Task: estimate the r2SCAN result for YbCuBi (P63/mmc).
Answer: density 10.37 g/cm³, energy above competing phases 76 meV/atom, cohesive energy 3.27 eV/atom and states at Fermi level 0.24 per eV per atom

Q: What does r2SCAN give for SrGe(BO3)2 (R-3)?
A: The volume is 10.8 Å³ per atom.